Relaxed structures from a DFT study of these cases:
- solid Os(C16H20) (C16H20 has SMILES CC(C)(c1ccc[cH-]1)C(C)(C)c1ccc[cH-]1); molecular crystal, hypothetical packing copied from the Ru analogue
- gaseous Os(C16H20) (C16H20 has SMILES CC(C)(c1ccc[cH-]1)C(C)(C)c1ccc[cH-]1); hypothetical packing copied from the Ru analogue

They can include metastable forms, forms that only their symmetry keeps from distorting, and reference structures, such as a clean host or a free molecule. Many lattices were held, and may come from another functional.

The crystal (Os(C16H20)), relaxed in rev-vdW-DF2 with the lattice free:
{"group": "P2_1/c", "cell": {"a": 7.668, "b": 32.518, "c": 15.164, "beta": 91.44}, "sites": [["C", "4e", 0.006, 0.1872, 0.6429], ["C", "4e", 0.0067, 0.1902, 0.1554], ["C", "4e", 0.0099, 0.1468, 0.3234], ["C", "4e", 0.0256, 0.0211, 0.61], ["C", "4e", 0.0274, 0.0053, 0.6987], ["C", "4e", 0.0277, 0.6224, 0.1001], ["C", "4e", 0.0277, 0.6571, 0.6781], ["C", "4e", 0.0485, 0.0195, 0.1222], ["C", "4e", 0.0651, 0.2026, 0.5598], ["C", "4e", 0.1037, 0.6336, 0.2501], ["C", "4e", 0.1043, 0.5531, 0.8956], ["C", "4e", 0.106, 0.5263, 0.7513], ["C", "4e", 0.1062, 0.6267, 0.4148], ["C", "4e", 0.1268, 0.2005, 0.7133], ["C", "4e", 0.127, 0.2195, 0.8743], ["C", "4e", 0.1344, 0.6569, 0.3382], ["C", "4e", 0.1362, 0.1835, 0.8088], ["C", "4e", 0.1604, 0.5932, 0.1251], ["C", "4e", 0.1668, 0.5503, 0.5976], ["C", "4e", 0.1746, 0.5131, 0.6604], ["C", "4e", 0.1824, 0.557, 0.8104], ["C", "4e", 0.2046, 0.5993, 0.2172], ["C", "4e", 0.2204, 0.2264, 0.5773], ["C", "4e", 0.2557, 0.2262, 0.6713], ["C", "4e", 0.2668, 0.1035, 0.6926], ["C", "4e", 0.2855, 0.1247, 0.9002], ["C", "4e", 0.3075, 0.0623, 0.2917], ["C", "4e", 0.3089, 0.7194, 0.192], ["C", "4e", 0.3123, 0.1566, 0.8267], ["C", "4e", 0.3282, 0.6771, 0.3444], ["C", "4e", 0.3305, 0.7149, 0.4056], ["C", "4e", 0.3456, 0.0972, 0.6083], ["C", "4e", 0.3502, 0.0675, 0.3841], ["C", "4e", 0.368, 0.1338, 0.7421], ["C", "4e", 0.3719, 0.005, 0.1693], ["C", "4e", 0.3838, 0.7149, 0.1059], ["C", "4e", 0.3921, 0.6902, 0.2523], ["C", "4e", 0.4033, 0.0272, 0.2585], ["C", "4e", 0.4086, 0.0353, 0.0941], ["C", "4e", 0.4617, 0.6463, 0.3833], ["C", "4e", 0.4648, 0.1841, 0.8579], ["C", "4e", 0.4729, 0.1698, 0.2979], ["C", "4e", 0.4762, 0.0366, 0.4093], ["C", "4e", 0.48, 0.1845, 0.3874], ["C", "4e", 0.4839, 0.6441, 0.8126], ["C", "4e", 0.488, 0.5124, 0.1676], ["C", "4e", 0.4931, 0.0298, 0.8366], ["C", "4e", 0.4996, 0.1224, 0.6048], ["H", "4e", 0.0002, 0.7351, 0.6328], ["H", "4e", 0.002, 0.698, 0.0037], ["H", "4e", 0.003, 0.205, 0.0902], ["H", "4e", 0.0054, 0.7145, 0.2948], ["H", "4e", 0.0298, 0.5597, 0.587], ["H", "4e", 0.0313, 0.1166, 0.0861], ["H", "4e", 0.0328, 0.6298, 0.721], ["H", "4e", 0.0358, 0.6468, 0.6093], ["H", "4e", 0.0383, 0.1252, 0.4642], ["H", "4e", 0.0462, 0.0477, 0.1623], ["H", "4e", 0.0824, 0.028, 0.0545], ["H", "4e", 0.0853, 0.507, 0.3807], ["H", "4e", 0.1035, 0.1719, 0.322], ["H", "4e", 0.1065, 0.6672, 0.8496], ["H", "4e", 0.1093, 0.5198, 0.2227], ["H", "4e", 0.1111, 0.0119, 0.5571], ["H", "4e", 0.1318, 0.5729, 0.952], ["H", "4e", 0.1338, 0.6416, 0.479], ["H", "4e", 0.137, 0.1762, 0.1647], ["H", "4e", 0.1386, 0.2085, 0.943], ["H", "4e", 0.1448, 0.6758, 0.693], ["H", "4e", 0.1484, 0.0884, 0.714], ["H", "4e", 0.1879, 0.599, 0.4105], ["H", "4e", 0.194, 0.1002, 0.8799], ["H", "4e", 0.2041, 0.7404, 0.2088], ["H", "4e", 0.213, 0.081, 0.2547], ["H", "4e", 0.2135, 0.5691, 0.0842], ["H", "4e", 0.2193, 0.5425, 0.5325], ["H", "4e", 0.2291, 0.2428, 0.8641], ["H", "4e", 0.2371, 0.1393, 0.9605], ["H", "4e", 0.2389, 0.577, 0.6242], ["H", "4e", 0.2519, 0.7407, 0.3791], ["H", "4e", 0.2817, 0.707, 0.4713], ["H", "4e", 0.2857, 0.5785, 0.7947], ["H", "4e", 0.2945, 0.243, 0.5285], ["H", "4e", 0.2994, 0.0753, 0.5587], ["H", "4e", 0.3019, 0.0921, 0.4253], ["H", "4e", 0.3034, 0.5818, 0.254], ["H", "4e", 0.332, 0.0639, 0.0986], ["H", "4e", 0.3487, 0.7328, 0.0475], ["H", "4e", 0.3604, 0.0173, 0.826], ["H", "4e", 0.3641, 0.242, 0.7046], ["H", "4e", 0.3803, 0.0213, 0.0291], ["H", "4e", 0.3824, 0.6664, 0.7956], ["H", "4e", 0.3866, 0.1457, 0.2733], ["H", "4e", 0.3965, 0.1749, 0.441], ["H", "4e", 0.3996, 0.0138, 0.6692], ["H", "4e", 0.4072, 0.1604, 0.1153], ["H", "4e", 0.4103, 0.6242, 0.9497], ["H", "4e", 0.4114, 0.11, 0.9173], ["H", "4e", 0.4161, 0.6653, 0.6341], ["H", "4e", 0.4311, 0.6382, 0.4516], ["H", "4e", 0.439, 0.1979, 0.9224], ["H", "4e", 0.452, 0.544, 0.4035], ["H", "4e", 0.4597, 0.533, 0.0261], ["H", "4e", 0.4658, 0.7259, 0.4146], ["H", "4e", 0.4682, 0.6178, 0.3445], ["H", "4e", 0.4887, 0.5541, 0.7128], ["H", "4e", 0.4926, 0.2092, 0.8117], ["H", "4e", 0.4981, 0.0441, 0.9023], ["Os", "4e", 0.2347, 0.0053, 0.3547], ["Os", "4e", 0.265, 0.6564, 0.1517], ["Os", "4e", 0.2693, 0.1631, 0.6281]]}

A free molecule (16 C, 20 H and 1 Os atoms), relaxed in rev-vdW-DF2:
37
pbc="F F F"
H -2.078 2.133 -1.666
H -1.223 3.129 -0.463
H -2.37 1.867 0.064
H -0.114 1.379 -2.82
H 1.337 0.806 -1.967
H 0.805 2.497 -1.798
H 1.961 2.228 1.684
H 1.053 3.186 0.49
H 2.266 1.992 -0.048
H -1.378 0.717 1.974
H -0.938 2.435 1.818
H 0.041 1.36 2.832
H -1.041 -3.435 -2.348
H -2.636 -3.219 -0.151
H 2.806 -3.074 0.125
H 1.225 -3.394 2.32
H 0.082 -1.028 -2.809
H -2.511 -0.669 0.731
H 2.544 -0.527 -0.736
H -0.026 -1.054 2.8
C -1.595 2.114 -0.675
C 0.456 1.459 -1.882
C 1.48 2.19 0.694
C -0.533 1.416 1.894
C -0.449 1.086 -0.693
C 0.39 1.102 0.703
C -1.183 -2.545 -1.742
C -2.022 -2.432 -0.581
C 2.15 -2.325 0.561
C 1.318 -2.492 1.72
C -0.61 -1.252 -2.001
C -1.972 -1.062 -0.128
C 2.026 -0.955 0.12
C 0.676 -1.234 1.991
C -1.051 -0.317 -0.973
C 1.066 -0.268 0.97
Os 0.049 -1.816 -0.008
